Q: What does r2SCAN give for the strontium tantalum fluoride SrTaF₇ in P2₁/m?
A: The V/N is 13.1 Å³/atom.

Task: estimate the r2SCAN result for Hf₄La₃RbSb₂Te₂O₂₄ in P3̄.
Answer: V/N 15.2 Å³/atom

Q: What does r2SCAN give for the rubidium chromium oxide Rb₂Cr₂O₇ in C2/c?
A: The calculated density is 3.29 g/cm^3, the formation energy with respect to competing phases is -30 meV per atom and the cohesive energy is 4.61 eV per atom.
When Rb2Cr2O7 (phase not stated) is measured, the density is 3.1 g/cm³.

Q: What does r2SCAN0 give for Hf₁₅Sr₁₆TeO₄₈ in P1?
A: The computed band gap is 4.81 eV.

Q: What does r2SCAN give for the TaHfBaNaO₆(210) surface in F4̄3m?
A: The surface energy per unit area is 1.53 J m-2.

Q: What does r2SCAN+rVV10 give for PdSr₂BaBO₂N in P4/nmm?
A: The bulk modulus K is 95 GPa.

Task: estimate the r2SCAN result for the Ir-Pt compound Ir₂Pt in P3̄m1.
Answer: calculated density 22.03 g/cm^3, formation energy with respect to competing phases 19 meV per atom, cohesive energy 6.59 eV per atom and electronic DOS g(EF) 1.13 per eV per atom

Task: estimate the r2SCAN result for the Al₂Si₂O₇(101̄) surface in P2₁/c.
Answer: surface energy per unit area 1.33 J m-2

Task: estimate the r2SCAN+rVV10 result for In₂BiO₂F₅ in Pnma.
Answer: calculated density 6.90 g/cm^3, formation energy with respect to competing phases 91 meV per atom and cohesive energy 4.19 eV per atom

Q: What does HSE06 give for Nd₃AsSe₃ in R3c (remark: 4f levels left out)?
A: The computed band gap is 1.31 eV.

Task: estimate the r2SCAN result for the Sc-Nb-Ni compound ScNbNi₆ in P6̄m2.
Answer: V/N 12.1 Å³/atom

Task: estimate the r2SCAN result for the barium indium arsenide Ba₃InAs₃ in Pnma.
Answer: calculated density 5.24 g/cm^3, formation energy with respect to competing phases -38 meV per atom and cohesive energy 3.67 eV per atom